Calculated properties

According to DFT (r2SCAN), a neutral Cd vacancy (site 4 of 5) in Cd8Se3Te5 (Cm) (32-atom cell) (remark: doubtful: the moment doesn't fit the electron count, so bands are partly filled on this k-mesh) has a total spin magnetic moment of the cell of 1.032 μ_B and a max. atomic spin moment ms of 0.306 μ_B.
According to DFT (PBEsol), Zr3Sc6SO2 (C2/m) has a polycrystalline longitudinal sound velocity of 5.435 km/s, a shear sound speed (polycrystalline) of 2.722 km/s and a Debye characteristic temperature from elastic data of 344.6 K.
At the DFT-LDA level, a tin atom occupying a silicon lattice site (site 2 of 2) in Y2Mg3Si3N8 (Pm) (1 out of 6) shows a theoretical largest gap near EF of 1.111 eV and a theoretical E_gap (HOMO-LUMO) of 1.111 eV.
According to HSE03, a nitrogen atom occupying a boron lattice site in Pt3B (P2221) (1 out of 8) has a mean density of states in a window of roughly ±0.4 eV centred on EF of 0.367 states/eV per atom.
At the PET-OMat-S (machine-learned potential) level, neutral mercury on the zinc site (site 2 of 6) in ordered Hg0.25Zn0.75S (R3m) (relative to the pure elements, supercell of 48 atoms) shows a formation energy of 1.45 eV.
At the DFT-LDA level, MgIn9Ga2 (P4/mmm) shows a mean density of states in a window of roughly ±0.4 eV centred on EF of 0.442 states/eV per atom.
At the hybrid DFT (HSE06) level, a lead atom occupying a sodium lattice site in ordered K1.5Na0.5CuAs (Pm) (1 out of 4) (remark: doubtful) shows a theoretical largest gap near EF of 0.747 eV.
At the hybrid DFT (HSE06) level, the (001) surface of Ni2Cu (I41/amd) (20.9 Å film) (remark: doubtful: it includes the strain energy of another functional's geometry) shows a γ_surf of -0.38 J m⁻².
According to PET-OMat-S (machine-learned potential), SnPd2BaSb (P21/m) has a frequency of the lowest Γ-point optical mode (negative values denote imaginary frequencies) of 34.64 1/cm.
At the optB86b-vdW level, ScHfSb (P4/nmm) shows a mean density of states in a window of roughly ±0.4 eV centred on EF of 0.821 states/eV per atom.
At the hybrid DFT (HSE06) level, β-RbCO2 shows a theoretical Eg (direct) of 4.689 eV.
At the DFT (r2SCAN) level, Co5SrP2 (Immm) shows a B0 of 153 GPa.
At the DFT (r2SCAN) level, neutral lithium on the calcium site (8-fold site) in Ca3Li4Si2N6 (C2/m) (supercell of 30 atoms) shows an average nearest-neighbor outward relaxation at the defect site of -0.025 angstrom and a maximum displacement of a host atom from its unrelaxed position of 0.200 angstrom.
At the DFT (r2SCAN) level, ordered SnSSe0.75Te0.25 (Pm) shows a mean density of states in a window of roughly ±0.4 eV centred on EF of 0.082 states/eV per atom.
At the r²SCAN+rVV10 level, CrW5Mo3 (Imm2) shows a volume per atom of 15.2 Å3/atom.
According to hybrid DFT (HSE06), Ta substituting for Mo in A15 Mo3Sn (Pm-3n) (1 in 24) (remark: doubtful: it includes the strain energy of another functional's geometry) has an energy of substitution of -0.54 eV.
According to optPBE-vdW, the (001) surface of Hf2CoNi6 (C2/m) (5.9 Å film) has a workfunction of 5.01 eV.
According to DFT (r2SCAN), CuIrO4(110) surface (I41md) (t_film = 8.8 Å) has an average nearest-neighbor distance of 1.834 angstrom, a slab thickness between the outermost nuclei of 9.594 angstrom and a shortest interatomic distance of 1.716 angstrom.
At the DFT-LDA level, a neutral carbon interstitial in Rh6WMg (P4/mmm) (relative to the pure elements, supercell of 32 atoms) (remark: doubtful: it includes the strain energy of another functional's geometry) shows a formation energy of -0.74 eV.
According to DFT (PBEsol), Mg2Si(001) surface (Pnma) (t_film = 4.0 Å) has a mean density of states in a window of roughly ±0.2 eV centred on EF of 0.138 states/eV per atom.
At the DFT (PBEsol) level, V4W3Cr (P4/mmm) shows a B0 of 256 GPa.
At the TM level, In2CuNiPd (P3m1) shows a mean density of states in a window of roughly ±0.2 eV centred on EF of 0.546 states/eV per atom.
According to r²SCAN+D3(BJ)-ATM, Rh3La4 (I-43d) has a mean density of states in a window of roughly ±0.4 eV centred on EF of 0.551 states/eV per atom.
At the DFT (PBEsol) level, Sn2Rh2Sr(100) surface (P4/nmm) (t_film = 4.5 Å) shows a γ_surf of 1.00 J m⁻².
At the hybrid DFT (HSE06) level, a neutral Zn vacancy (next to 4 Rh and 4 Zn) in Sr2Rh5Zn5 (Pmmm) (24-atom cell, from the pure elements) (remark: doubtful: it includes the strain energy of another functional's geometry) shows a formation energy of 1.79 eV.
According to DFT-LDA, a neutral Sc-on-Bi antisite (site 2 of 2) in NaScBi2O6 (R3) (30-atom cell) has a theoretical E_gap (HOMO-LUMO) of 1.189 eV.
According to hybrid DFT (HSE06), a lanthanum atom occupying an yttrium lattice site in AuYO (P4/nmm) (1 out of 8) has a theoretical E_gap (HOMO-LUMO) of 0.000 eV.
At the DFT (r2SCAN) level, a (100)-oriented slab of V2Ta3C5 (~9 Å thick ({211} of the parent cubic lattice), outermost Ta replaced by W) shows a workfunction of 4.48 eV.
At the hybrid DFT (HSE06) level, neutral tantalum on the germanium site (site 1 of 2) in YGe2TaO8 (I-4) (supercell of 24 atoms) shows a theoretical largest gap near EF of 4.059 eV, a theoretical E_gap (HOMO-LUMO) of 0.472 eV, a total spin magnetic moment of the cell of 1 μ_B and a max. atomic spin moment ms of 0.596 μ_B.
According to PBEsol+U+SOC, PuCl3 (P63/m) has a theoretical band-gap energy of 3.08 eV.
According to HISS, CuPSe (Pnma) has a mean density of states in a window of roughly ±0.4 eV centred on EF of 0.063 states/eV per atom.
According to hybrid DFT (HSE06), a sodium atom occupying a molybdenum lattice site in MoZnO4 (P2/c) (1 out of 4) (remark: doubtful: the cell may not be fully relaxed) has a theoretical largest gap near EF of 1.190 eV. Experimentally, undoped MoZnO4 (wolframite, P2/c) has a band gap of 3.22 eV.